DFT results

According to rVV10, C$_{7}$H$_{5}$P (space group Pc) has a m$_{e}$* of 2.13 mₑ. At the HSE06 level, ordered KBr$_{0.5}$I$_{0.5}$ (space group P4/mmm) shows a m$_{e}$* of 0.36 mₑ. According to r2SCAN, ordered Zn$_{0.6}$Hg$_{0.4}$Se$_{0.2}$Te$_{0.8}$ (space group R3m) (remark: doubtful: the gap is so narrow that the bands may be inverted) has a m$_{e}$* of 0.04 mₑ. According to PBEsol+D3(BJ), K$_{3}$SeF (space group Pm-3m) (at the lattice parameters of K$_{3}$TeF) has a m$_{e}$* of 0.29 mₑ. According to r2SCAN, CuCdHgGaS$_{4}$ (space group I-4) has a m$_{e}$* of 0.11 mₑ. According to TASK, ordered Al$_{0.5}$Ga$_{0.5}$Sb$_{0.75}$As$_{0.25}$ (space group P3m1) has a m$_{e}$* of 0.16 mₑ. At the r2SCAN+D3(BJ) level, MgSn3O4 (space group I4mm) shows a m$_{e}$* of 0.33 mₑ. According to HSE06+D3(BJ), Ca$_{6}$SO$_{2}$F$_{6}$ (space group P-31m) has a m$_{e}$* of 0.52 mₑ.